First-principles data

With hybrid DFT (HSE06), we obtain for Mn [R-3m] (-2% biaxial strain in the (0001) plane) a N(E) within ~0.2 eV of EF of 0.856 states/eV per atom, a mean Fermi speed of 3.747 10⁵ m/s, an energy relative to the unstrained structure of 19.87 meV/atom and a ⟨σ∥⟩ (tension positive) of -16.07 GPa.